Crystal & Symmetry & Case & Functional & Remark & Result & measured \\
\hline
CrTiNb2O8 & Imm2 & - & r2SCAN+rVV10 & - & D$_{calc}$ 5.23 g cm⁻³; cohesive energy 6.68 eV/atom & - \\
BiOsSe & P2$_1$/c & - & r2SCAN & - & D$_{calc}$ 12.37 g cm⁻³; E$_{hull}$ (compound itself excluded from the hull) 205 meV/atom; cohesive energy 4.34 eV/atom & density = 12.54 g/cm³ (arsenopyrite type, 298 K, X-ray density) \\
Li$_6$PdBr$_8$ & I4/mmm & no spin & r2SCAN+rVV10 & - & cell volume per atom 21.4 Å^3/atom & - \\
MgCoO$_2$ & C2/m & - & r2SCAN & - & computed E$_g$^dir 1.21 eV & - \\
KTlI$_2$ & I4$_1$/amd & - & r2SCAN & - & cell volume per atom 44.2 Å^3/atom & - \\
CuAlSnS$_4$ & I$\bar{4}$ & - & HSE06 & - & computed E$_g$ 2.32 eV & - \\
Al$_2$WO$_6$ & P4$_2$/mnm & - & PBE & - & ΔH$_f$ -2.58 eV/atom & - \\
CuCr2O7 & C2/c & - & PBE & - & ΔH$_f$ -1.49 eV/atom & - \\
ScZrNi & P4/mbm & - & PBE & - & net magnetization 0.00 μB per atom & - \\
NaSrBr$_3$ & R$\bar{3}$ & - & G0W0@r2SCAN & - & computed minimum direct gap minus fundamental gap from G0W0, excluding exciton binding 0.00 eV & - \\
PbO2 & Pnma & - & r2SCAN & - & first-step weight loss due to O$_2$ release 4.5 % & - \\
BaYCuTe$_3$ & Cmcm & - & r2SCAN+rVV10 & - & computed E$_g$^dir 1.08 eV & - \\
Th$_3$U$_2$Pd$_2$Pt$_{13}$ & P4/mmm & - & r2SCAN+rVV10 & the magnetic order is undecided & net magnetization 0.24 μB per atom & - \\
chromium trioxide & P$\bar{1}$ & - & r2SCAN+rVV10 & - & ΔH$_f$ -1.53 eV/atom & CrO3 (Ama2): formation enthalpy = -578 kJ/mol (298 K) \\
Cs$_2$CrBr$_2$Cl$_2$ & Cmce & - & PBE & - & largest atomic magnetic moment 3.38 μ_B; magnetisation μ$_{0M}$ 0.19 T; energy by which FM order is favored over the best competing order 0.0 meV per magnetic atom & - \\
MgZrN$_2$ & I4$_1$/amd & - & r2SCAN & - & D$_{calc}$ 5.21 g cm⁻³; cohesive energy 5.85 eV/atom & - \\
SrCuScTe3 & Cmcm & - & r2SCAN & - & net magnetization 0.00 μB per atom & - \\
Sn$_2$TcO$_6$ & P4$_2$/mnm & - & r2SCAN & - & largest atomic magnetic moment 1.75 μ_B; magnetisation μ$_{0M}$ 0.00 T; energy by which FM order is favored over the best competing order -11 meV per magnetic atom & - \\
Nb5C3Te4 & P-3m1 & - & PBE & - & ΔH$_f$ -0.49 eV/atom & - \\
potassium nonachloroditungstate(III) & P6$_3$/m & - & HSEsol & - & ΔH$_f$ -1.44 eV/atom & formation enthalpy = -2355 kJ/mol (298 K, combustion and solution calorimetry) \\
CsScSe2 & P63/mmc & - & r2SCANh & - & ΔH$_f$ -1.88 eV/atom & - \\
CsK$_2$LaCl$_6$ & Fm$\bar{3}$m & - & r2SCAN+rVV10 & - & computed E$_g$ 4.87 eV & - \\
Pa$_2$As$_3$ & P4/nmm & - & r2SCAN & - & net magnetization 0.00 μB per atom & - \\
Sc$_2$CdC & P6$_3$/mmc & - & r2SCAN & - & C-p PDOS at E$_F$ 0.019 per eV per atom of any kind & - \\